{"compound": "PdAgSb6", "space_group": "C2/m", "method": "r2SCAN+rVV10", "DOS(EF) [per eV per atom]": 0.44}
{"compound": "Au2ZnAl", "space_group": "Cm", "method": "r²SCAN", "DOS(EF) [per eV per atom]": 0.20}
{"compound": "YGa2Ge", "space_group": "P4/mmm", "method": "r²SCAN", "DOS(EF) [per eV per atom]": 0.39}
{"compound": "La3Co2Si3", "space_group": "P2_1/m", "method": "r²SCAN", "DOS(EF) [per eV per atom]": 0.46}
{"compound": "Y2NiIr3Ge4", "space_group": "P-4m2", "method": "r²SCAN", "DOS(EF) [per eV per atom]": 0.45}
{"compound": "Y5PtCu4", "space_group": "P4/mmm", "method": "r²SCAN", "DOS(EF) [per eV per atom]": 0.59}
{"compound": "CoV4S8", "space_group": "P6_3/mmc", "method": "r²SCAN", "DOS(EF) [per eV per atom]": 0.051}
{"compound": "Ba2CuZn4Ga3", "space_group": "P-4m2", "method": "r²SCAN", "DOS(EF) [per eV per atom]": 0.40}
{"compound": "Pt5In3", "space_group": "Cmmm", "method": "r²SCAN", "DOS(EF) [per eV per atom]": 0.31}
{"compound": "TbNiSn", "space_group": "Pnma", "method": "r²SCAN", "DOS(EF) [per eV per atom]": 0.56}
{"compound": "ErSi2", "space_group": "I4_1/amd", "method": "r²SCAN", "DOS(EF) [per eV per atom]": 0.37}
{"compound": "Sr2Ag4Zn5", "space_group": "Fmmm", "method": "r²SCAN", "DOS(EF) [per eV per atom]": 0.49}